Cu3Sb (I4/mmm) / PET-OMat-S (machine-learned potential) / energy of formation: 0.1 eV per atom [experimental value: Cu3Sb (phase not stated): formation enthalpy -2.5 kcal/mol (298 K)]
Ta3W4Nb (Pmm2) / DFT (PBEsol) / energy of formation: 0.1 eV per atom
VCo3Ga4 (P4/mmm) / HSE06 hybrid DFT / energy of formation: -0.1 eV per atom
Sc4TiNbIn6 (I4/mmm) / HSE06 hybrid DFT / energy of formation: -0.4 eV per atom